DFT results

conversion of adsorbed CH₃NC(CH₃)NCH and adsorbed oxygen into adsorbed CH₃NC(CH₃)NC and adsorbed OH on Ru(10-15) by rev-vdW-DF2 (remark: not checked against measurements) -> ΔE of reaction with adsorbates at infinite separation -0.07 eV
NH₂/NH-terminated β-Si₃N₄(0001) (6.0 NH₂ nm⁻², 6.0 NH nm⁻²), band of the Si-N stretch of NH2 bonded to Si (mixed with the motion of the slab's own bonds; 2 modes per cell) at the reacting site before the step N-H* + Hf(MeCp)2Me(OMe) → N-Hf(MeCp)2(OMe)* + CH4, cell area 1.5 nm² by PBEsol (remark: not checked against measurements) -> per-cell infrared absorption intensity for light polarized normal to the surface 35 km/mol
reaction HI* + O* → OH* + I* on Ni/Si-terminated NiSi(010) (axes b < a < c) by rev-vdW-DF2 (remark: this method missed its lab check; a lower minimum lies just before the saddle) -> reaction barrier referenced to the separately adsorbed reactants 0.11 eV
NiAl (110) surface, bare before adsorption, with 8.7 × 10¹⁴ S atoms/cm² adsorbed, reaction S(g) → S(surface), 0.92 nm² surface cell by rev-vdW-DF2//r2SCAN+rVV10 (remark: r2SCAN+rVV10 missed its lab check; a rebuilt layer, which a real surface needn't reach) -> mean ΔE_rxn from zero up to this coverage -4.57 eV
non-polar orthorhombic (Pbcn) Hf0.5Zr0.5O2 with Lu on 12.5% of the cation sites and Nb on 12.5% of the cation sites, stress-free, one quasi-random Hf12Zr12Lu4Nb4O64 cell by PBEsol (remark: not checked against measurements) -> total energy relative to the ferroelectric orthorhombic phase (Pca21) 64.1 meV per formula unit
V_O defect in amorphous InGaZnO₄ with a low density of 5.24 g/cm³, structure 6, 168 atoms per cell, EF = EC, μ = ½E(O₂) by DD-PBE0 (remark: a learned potential made the glass; not checked against measurements; corrected for the glass's own relaxation) -> min. E_f over sites (charge state +2) 3.76 eV
ScAuAl [No. 190], cell and coordinates from the r²SCAN meta-GGA by HSE06 -> mean Fermi velocity vF 5.36 ×10⁵ m/s
dissociative electron ionisation of an isolated SrS molecule into Sr⁺, neutral S and 2 outgoing electrons by B2GP-PLYP-D3(BJ)//ωB97X-D3(BJ) (remark: not checked against measurements) -> thermodynamic threshold (T = 0 K) 9.15 eV
amorphous SiO2, reaction Si-O + HCl → Si-Cl + H-O of one molecule with one Si-O bond, at one 1.62 Å bond picked as typical, with the attacked Si bonded to 4 O, and the leaving O to 2 Si at an angle of 142° to the bond by r2SCAN on r2SCAN+rVV10 geometries (remark: the same calculation in r2SCAN+rVV10 missed its lab check on reaction energies; a learned potential made the glass) -> energy of reaction from the separated gas molecule and glass, negative when energetically favored 1.49 eV
4H-SiC [P63mc], O on C's site next to interstitial H, 4H polytype, charge +1, C1 symmetry, local vibrational mode: the 3rd highest of 4, a bend or wag of H across its bonds to Si and Si by r²SCAN (remark: the structure may be metastable in r2SCAN; may lie within the host's longitudinal optical band) -> wave number within the harmonic approximation 1011 cm⁻¹
clean (0001) surface of cobalt, C atom (in C2H6Si; bonded to 3 H and Si; one of 2 alike) of the adsorbed product of the step SiMe3* → SiMe2* + Me* (earlier: SiMe3(NMe2) dissociates at its bond to NMe2), adsorbed at an areal density of 1.19/nm² by PBEsol ΔSCF on r2SCAN+rVV10 geometries (remark: its lab check passed, but had no case like this; the product may have lower forms) -> BE(C 1s) relative to the Fermi edge with single-line experimental calibration 283.84 eV
a shorted capacitor of tetragonal (P4mm) PbTiO3 (001) between Cr(001) electrodes, 17 cation planes thick, ending in TiO2, bcc Cr strained to fit the film, abrupt single-domain model by RPBE on r2SCAN+rVV10 geometries (remark: not checked against measurements; carriers spilled into the film in r2SCAN+rVV10, so barriers and fields reflect a pinned band edge, not the interface) -> out-of-plane electric field Ez inside the film (negative if antiparallel to P) -1.4 MV/cm
intermediate in the aqueous cleavage of the Si-C bond of Si(OH)3-CH2SiH3 (a cluster model of SiC or SiCO) by F⁻, 2 further explicit waters, etchant at 1 mol/L, associative path; at this point: adduct by B3LYP-D4/C-PCM -> length of the Si–C bond to the leaving group 1.883 Å, internuclear separation R(Si–F) of the new bond 1.791 Å, ∠(new bond, bond to LG) 91 °
P42/mnm phase of SnO₂ in which hafnium substitutes for 3.12% of the tin atoms (8.6×10²⁰ dopants per cm³), periodic neutral impurities, r2SCAN lattice of the undoped host, spin-orbit coupling neglected by LAK on r2SCAN geometries (remark: not checked against measurements) -> center of the conduction-band Hf d level relative to the valence band edge 5.19 eV, conduction-band Hf d-level bottom (VBM set to zero) 5.01 eV, energy above the valence band edge of the top of the Hf d level in the conduction band 5.49 eV, fractional occupation of the Hf d level in the conduction band 0.0 %, proportion of the hafnium d level in the conduction band residing on hafnium 37 %
Cu [No. 225], interstitial hydrogen at a coherent (111) twin boundary by r²SCAN -> hydrogen Bader net charge at the most energetically favourable site within the fault -0.28 e, dNN(H), lowest-energy fault site 1.823 Å, Q_Bader(H), far from the fault -0.28 e, nearest-neighbor distance of H far from the fault 1.827 Å, relaxation volume far from the fault 2.8 Å³
the reaction SiH2Br2* → SiHBr2* + H* on Mo(110) by RPBE//rev-vdW-DF2 (remark: not checked against measurements) -> ΔE of reaction with adsorbates at infinite separation 0.00 eV
N on O's site in a stack of amorphous Al2O3 between TiN(001) electrodes with 5.2 more O per nm², 1.9 Å from the electrode's outer plane at interface 1, at a site bonded to 2 Al + 1 Ti, 8.6×10¹³ per cm² by HSE06 (remark: one site in one model; not checked against measurements) -> defect formation energy at the electrode Fermi level, referenced to N₂ and O₂ molecules 3.73 eV
zinc-blende SiGe [F-43m], Ru on Si's site, an ordered alloy, in its lowest form at each charge by HSE06 (remark: the same atoms are lower as another defect; not checked against measurements) -> (0/-1) charge transition level above the VBM at +1.5% hydrostatic volume change 1.065 eV, (0/-1) charge transition level above the VBM at -1% strain under uniaxial stress along [110], most favorable defect orientation 0.979 eV, (0/-1) charge transition level above the VBM at +1% strain under uniaxial stress along [110], most favorable defect orientation 0.969 eV
TiF₃/TiSi₂(021) adsorption system (C49 phase, Si outermost layer, axes ordered a < c < b) by r2SCAN+rVV10//rev-vdW-DF2 (remark: the same calculation in rev-vdW-DF2 missed its lab check on binding energies; the surface itself rearranges) -> harmonic Gibbs free energy of adsorption at 10 Pa and 200 °C -1.16 eV, harmonic Gibbs free energy of adsorption at 10 Pa and 300 °C -0.87 eV, harmonic Gibbs free energy of adsorption at 10 Pa and 400 °C -0.59 eV
(001) face of bare monoclinic WO₃, ordered monolayer of the phosphonic acid C6H7O3P (R-PO(OH)2 → RPO3H* + H*, R = phenyl, H* on a surface anion), 2-molecule cell, 3.69 molecules/nm² by r2SCAN+rVV10 on rev-vdW-DF2 geometries (remark: this kind of calculation missed its lab check; such changes were mostly too negative; protons moved, so the layer isn't quite the equation's product) -> work function shift ΔΦ on coating (vacuum-level step, excluding band bending) -2.18 eV
an O vacancy with added 2 H near the interface of amorphous Al2O3 on amorphous InGaZnO4, 0.4 Å into the amorphous Al2O3 from interface 2 by HSE06 (remark: one site in one model; not checked against measurements) -> EB (positive = exothermic binding) from 2 atomic H, same charge +1 on both sides of the reaction 3.67 eV, EB (positive = exothermic binding) from 2 atomic H, same charge 0 on both sides of the reaction 4.09 eV
two-atom system of uncharged B and N in free space, CM-frame energies, classical scattering off the repulsive wall of the lowest electronic state found by scalar-relativistic r2SCAN (remark: not checked against measurements) -> cross section for momentum transfer at an energy of 100 eV 1.12 Å², cross section for momentum transfer at an energy of 300 eV 0.501 Å², cross section for momentum transfer at an energy of 1000 eV 0.174 Å², cross section for momentum transfer at an energy of 3000 eV 0.0550 Å²
amorphous form of In₂O₃, In atom (bonded to 6 O; 3.69 Å from the defect) at interstitial H (charge -1; as a hydroxyl; nearest metals In at 2.7 Å, In at 2.9 Å, In at 2.9 Å, In at 3.0 Å and In at 3.2 Å) by r²SCAN (remark: such values missed their lab check, which had only other elements; a learned potential made the glass; the structure isn't a minimum in HSE06; it may ionize in a larger cell; metals trap two of the electrons, and in HSE06 such forms are almost never as stable as charge +1; includes a lasting rearrangement of the glass) -> QCC C_Q for In-115 311 MHz, EFG asymmetry parameter η 0.44
α-Al₂O₃, N_O–Hᵢ pair, ground-state configuration in each charge state by r²SCAN (remark: the pair may not be bound; not checked against measurements) -> lowest principal value of the force dipole tensor at defect charge q = -2, Fermi level at the top of the valence band (positive when it dilates the crystal) -6.7 eV, middle eigenvalue of the elastic dipole tensor, charge state -2, EF at the valence band maximum (positive for lattice expansion) 24.7 eV, highest elastic dipole principal value for the defect with charge -2, Fermi level at the top of the valence band (expansion positive) 28.5 eV
an isolated pair of neutral Mg and Mn atoms, lowest electronic state found, relative to the separate atoms by scalar-relativistic CCSD(T) (remark: not checked against measurements; less sure, as one determinant describes the pair poorly) -> two-body interaction energy at 1.8 Å separation 4.832 eV, two-body interaction energy at 2 Å separation 3.091 eV, two-body interaction energy at 2.2 Å separation 1.940 eV, two-body interaction energy at 2.4 Å separation 1.077 eV
surface reaction cyclo[C(CH)CCHCHCH](ads) → CHCCHCHCHC(ads) on IrSi(011) with Si termination (b < a < c setting) by harmonic transition-state theory on optB88-vdW//rev-vdW-DF2 (remark: the same calculation in rev-vdW-DF2 missed its lab check on barriers; a much lower path may exist) -> log10 of the rate constant of the forward reaction in s⁻¹ at 200 °C -4.7, log10 of the rate constant of the forward reaction in s⁻¹ at 300 °C -1.8, log10 of the rate constant of the forward reaction in s⁻¹ at 400 °C 0.3, decadic logarithm of the backward rate coefficient in s⁻¹ at 300 °C 5.9
two-atom system of uncharged Ne and V in free space, head-on approach along the lowest potential curve found, at the stated c.m. energy by scalar-relativistic Hartree-Fock (remark: not checked against measurements) -> distance of closest approach r0 at E = 1 eV 2.005 Å, distance of closest approach r0 at E = 3 eV 1.653 Å, distance of closest approach r0 at E = 10 eV 1.373 Å, distance of closest approach r0 at E = 30 eV 1.122 Å, distance of closest approach r0 at E = 100 eV 0.817 Å, distance of closest approach r0 at E = 300 eV 0.589 Å
wz-Al₀.₆₇Sc₀.₃₃N with a cation-site La concentration of 16.7%, (0001) layer under equibiaxial strain of -3%, one Al₂₄Sc₁₆La₈N₄₈ special quasi-random cell, domain-wall-free polarity inversion through the h-BN-like layered structure by HSE06 on r2SCAN+rVV10 geometries (remark: not checked against measurements) -> transition-state energy for polarization switching, relative to the initial polar state 380.5 meV per formula unit
hexagonal BN, V_B–V_N pair, at the measured lattice, charge -1, spin 1/2, about C2v symmetry, nucleus: B with 3 N at 1.39 to 1.47 Å, 1.39 Å from the atom with the most spin, mean of 2 alike by r2SCAN on HSE06 geometries -> ¹¹B quadrupolar coupling constant CQ 3.64 MHz, net unpaired spin inside the atomic Voronoi polyhedron -0.005 electrons
wz-GaN with a cation-site Gd concentration of 16.7%, (0001) film, +3% biaxial strain, one Ga₄₀Gd₈N₄₈ SQS, lowest-barrier unconstrained switching path found, 48 f.u. by PBEsol (remark: not checked against measurements) -> transition-state energy for polarization switching, relative to the initial polar state 71.3 meV per formula unit
gaseous InMe3, name: trimethylindium (TMIn) by ωB97M-V//ωB97X-D3(BJ) -> In 5p component of the MO hosting the attached electron after geometry relaxation of the anion 51 %, In 5s component of the MO hosting the attached electron after geometry relaxation of the anion 19 %, C 2p component of the MO hosting the attached electron after geometry relaxation of the anion 9 %, H 1s component of the MO hosting the attached electron after geometry relaxation of the anion 6 %, C 2s component of the MO hosting the attached electron after geometry relaxation of the anion 4 %, contribution from outside the free atoms' occupied shells to the extra electron's orbital in the optimised anion 11 %
antiparallel bilayer of ZrS2 on GaSe sliding from AbbA BaC to AbbA CbA stacking, stacking notation starts at the bottom, capitals mark anions, common in-plane lattice imposed on the layers by r2SCAN+rVV10 (remark: not checked against measurements) -> sliding barrier (out of AbbA CbA stacking) 19.31 meV per unit cell, sliding barrier per area (out of AbbA CbA stacking) 1.616 meV/Å², sliding barrier (out of AbbA BaC stacking) 8.15 meV per unit cell